Simulation summary

Q: What does rev-vdW-DF2//r2SCAN+rVV10 give for the reaction Mo(CO)6 → Mo(CO)5* + CO* at a full inhibitor layer of benzenethiol (bound by PhSH → C6H5S* + ½ H2; 2.8 per nm²) on clean TiN(100) (1.78 nm² surface unit cell) (remark: not checked against measurements; from a constrained structure, not a true saddle; its electronic state is in doubt; the inhibitors move aside, over an unknown barrier)?
A: The reaction barrier from the adsorbed state is 1.50 eV.

Task: estimate the HSE06-D3(BJ)//r2SCAN+rVV10 result for H2 adsorbed on wurtzite CoO(0001) with 5.7 bridging OH per nm² (a model of cobalt's native oxide), carrying the product of O-H* + Mo(NtBu)2(NMe2)2 → O-Mo(NtBu)2(NMe2)* + HNMe2 (1.40 nm² surface unit cell) (remark: not checked against measurements; the reference surface relaxed to a lower form).
Answer: molecular adsorption energy (negative if bound) -0.08 eV

Q: What does transition-state theory on r2SCAN+rVV10 give for the reaction CoCp2 → Co(C5H5)* + C5H5* (CoCp2 = bis(cyclopentadienyl)cobalt) at a full inhibitor layer of acetic acid (bound by AcOH → C2H3O2* + ½ H2; 6.8 per nm²) on clean Co(0001) (cell footprint 1.47 nm², gas pressure set to 10 Pa) (remark: not checked against measurements; a structure isn't fully relaxed; a surface atom is drawn up, over an unknown barrier; from a constrained structure, not a true saddle; the final products' energy is unknown; with estimated vibrations)?
A: The lg(r_net / s⁻¹) per site, competing pathways excluded, T = 150 °C is -45.2, the lg(r_net / s⁻¹) per site, competing pathways excluded, T = 250 °C is -36.8 and the lg(r_net / s⁻¹) per site, competing pathways excluded, T = 350 °C is -31.1.

Task: estimate the transition-state theory on r2SCAN+rVV10 result for the reaction HfCp(NMe2)3 → C11H22HfN3* + H* (by C-H scission; HfCp(NMe2)3 = (cyclopentadienyl)tris(dimethylamido)hafnium) at a full inhibitor layer of isopropanol (bound by iPrOH → C3H7O* + ½ H2; 3.4 per nm²) on clean Cu(111) (cell footprint 1.48 nm², gas pressure set to 10 Pa) (remark: not checked against measurements; a product has no bond to the surface, and might desorb; the inhibitors move aside, over an unknown barrier; with estimated vibrations).
Answer: log10 of the reverse rate constant in s⁻¹ at 250 °C 11.6

Task: estimate the transition-state theory on rev-vdW-DF2//r2SCAN+rVV10 result for tris(acetylacetonato)iridium adsorbed on clean Ru(0001) (cell footprint 1.57 nm², gas pressure set to 10 Pa) (remark: this method missed its lab check on desorption; crowded by its periodic images; the adsorbed molecule has a nearly broken bond).
Answer: log10 of the fractional coverage of physisorbed or chemisorbed intact molecules in equilibrium with the gas at 250 °C, not counting reactions 0.0

Task: estimate the optB88-vdW//r2SCAN+rVV10 result for bis(ethylcyclopentadienyl)ruthenium adsorbed on a full inhibitor layer of aniline (bound by aniline → C6H6N* + H*; 1.4 per nm²) on dehydrated a-SiO2 (1.4 free OH nm⁻², strained and exposed Si) (1.45 nm² surface unit cell) (remark: not checked against measurements; one patch of a glass that a learned potential made; the slab has a lower form).
Answer: molecular adsorption energy (negative if bound) -1.22 eV

Q: What does r2SCAN+rVV10 give for the reaction O-H* + Ru(tmm)(CO)3 → O-Ru(CO)3(tmm·H)* (Ru(tmm)(CO)3 = tricarbonyl(trimethylenemethane)ruthenium) at a full inhibitor layer of (dimethylamino)trimethylsilane (bound by SiMe3(NMe2) + H* → SiC3H9* + C2H7N; 2.3 per nm²), less one molecule per cell, on rutile SnO2(110) terminated by 4.7 terminal and 4.7 bridging OH groups per nm² (1.29 nm² surface unit cell) (remark: sensitive to the slab's thickness)?
A: The QTAIM charge of the reacting O atom at the transition state is -1.24 e, the QTAIM charge of the reacting H atom at the transition state is 0.29 e, the QTAIM charge of the reacting Ru atom at the transition state is 0.95 e and the QTAIM charge of the reacting C atom at the transition state is -0.23 e.

Q: What does r2SCAN+rVV10 give for the reaction O-H* + Ru(tmm)(CO)3 → O-Ru(CO)3(tmm·H)* (Ru(tmm)(CO)3 = tricarbonyl(trimethylenemethane)ruthenium) at a full inhibitor layer of ethanol (bound by EtOH + OH* → C2H5O* + H2O; 3.4 per nm²), less one molecule per cell, on amorphous MoO3 with 4.1 OH per nm² (a model of molybdenum's native oxide) (1.46 nm² cell) (remark: not checked against measurements; one patch of a glass that a learned potential made)?
A: The ΔE, separated reactants → adsorbed products is -1.23 eV.

Task: estimate the transition-state theory on optB88-vdW//r2SCAN+rVV10 result for the reaction [C4H9S]* + Hf(NO3)4 → NO3* + [C4H9S]Hf(NO3)3 at a full inhibitor layer of butanethiol (bound by BuSH + OH* → C4H9S* + H2O; 3.3 per nm²), less one molecule per cell, on non-crystalline HfO2 with 6.7 surface OH groups per square nanometer (cell footprint 1.19 nm², gas pressure set to 10 Pa) (remark: not checked against measurements; no saddle was found; one patch of a glass that a learned potential made; the products lie above the transition state; with estimated vibrations).
Answer: lg(r_net / s⁻¹) per site, competing pathways excluded, T = 150 °C -11.5, lg(r_net / s⁻¹) per site, competing pathways excluded, T = 250 °C -5.4 and lg(r_net / s⁻¹) per site, competing pathways excluded, T = 350 °C -2.7

Task: estimate the transition-state theory on HSE06-D3(BJ)//r2SCAN+rVV10 result for tetrakis(dimethylamido)hafnium adsorbed on GaN(0001) surface terminated by OH on three quarters of the top Ga and by H2O on the remaining quarter (1.05 nm² surface unit cell) (remark: not checked against measurements; a lower, reacted state exists; the polar slab has an unscreened field; the slab has a lower form).
Answer: log10 k_des (k_des in s⁻¹) for desorption of the intact molecule at 150 °C 11.8

Task: estimate the transition-state theory on optB88-vdW//r2SCAN+rVV10 result for dimethylbis(methylcyclopentadienyl)hafnium adsorbed on a full inhibitor layer of aniline (bound by aniline → C6H6N* + ½ H2; 2.7 per nm²) on bare W(110) (1.48 nm² cell, gas at 10 Pa) (remark: not checked against measurements; with estimated vibrations).
Answer: log10 of the fractional coverage of physisorbed or chemisorbed intact molecules in equilibrium with the gas at 250 °C, not counting reactions -5.4

Task: estimate the transition-state theory on optB88-vdW//r2SCAN+rVV10 result for the reaction Ru(CO)3(dmbd·H)* + H2 → RuH(CO)3(dmbd·H)* + H* (with that H on an atom that held the fragment) on amorphous WO3 with 4.1 OH per nm² (a model of tungsten's native oxide), carrying the product of O-H* + Ru(dmbd)(CO)3 → O-Ru(CO)3(dmbd·H)* (cell footprint 1.46 nm², gas pressure set to 10 Pa) (remark: not checked against measurements; a by-product's leaving isn't counted; a product has no bond to the surface, and might desorb; an unconfirmed saddle; one patch of a glass that a learned potential made; other bonds change too; the product can fall back, so it assumes a further step that takes 1 s; with estimated vibrations).
Answer: lg(r_net / s⁻¹) per site, competing pathways excluded, T = 150 °C -10.9, lg(r_net / s⁻¹) per site, competing pathways excluded, T = 250 °C -10.7, lg(r_net / s⁻¹) per site, competing pathways excluded, T = 350 °C -10.6 and lg(r_net / s⁻¹) per site, competing pathways excluded, T = 450 °C -10.6

Task: estimate the transition-state theory on optB88-vdW//r2SCAN+rVV10 result for MoCl5 adsorbed on a full inhibitor layer of aniline (bound by aniline → C6H6N* + ½ H2; 3.9 per nm²), less one molecule per cell, on Mo(110) with a (2×1) overlayer of 0.5 ML O in threefold hollow sites (cell footprint 1.82 nm², gas pressure set to 10 Pa) (remark: not checked against measurements; the adsorbed precursor is ionized, so this holds only at about one per cell; with estimated vibrations).
Answer: log10 of the fractional coverage of physisorbed or chemisorbed intact molecules in equilibrium with the gas at 400 °C, not counting reactions -4.0

Q: What does transition-state theory on optB88-vdW//r2SCAN+rVV10 give for the reaction N-H* + Hf(OtBu)4 → N-Hf(OtBu)3* + tBuOH (Hf(OtBu)4 = tetrakis(tert-butoxo)hafnium) on a-Si3N4 with 4.3 F/nm² and 4.3 NH/nm² (cell footprint 1.16 nm², gas pressure set to 10 Pa) (remark: r2SCAN+rVV10 missed its lab check on sticking probabilities; crowded by its periodic images; its edge-sharing tetrahedra may be unusually reactive; one patch of a glass that a learned potential made; the slab has a lower form)?
A: The Arrhenius Ea of the reaction from the adsorbed state at 250 °C is 0.63 eV, the lg(k/s⁻¹) for the reaction starting from the adsorbed state, 250 °C is 5.2, the log10 of the reverse rate constant in s⁻¹ at 250 °C is 6.0 and the log10 of the reaction probability per impingement at T = 250 °C is -1.0.

Q: What does optB88-vdW//r2SCAN+rVV10 give for the reaction Si-H* + Ru(tmm)(CO)3 → Si-Ru(CO)3(tmm·H)* (Ru(tmm)(CO)3 = tricarbonyl(trimethylenemethane)ruthenium) on Si(110), with one H on each top Si atom (1.25 nm² cell) (remark: not checked against measurements)?
A: The ΔE, separated reactants → adsorbed products is 0.10 eV.

Q: What does rev-vdW-DF2//r2SCAN+rVV10 give for the reaction Ru(dmbd)(CO)3 → Ru(dmbd)(CO)2* + CO* (Ru(dmbd)(CO)3 = tricarbonyl(2,3-dimethylbutadiene)ruthenium) on clean NiAl(110) (0.92 nm² surface unit cell) (remark: not checked against measurements)?
A: The reaction energy from the separated reactants to the adsorbed products, with the surface annealed is -2.04 eV.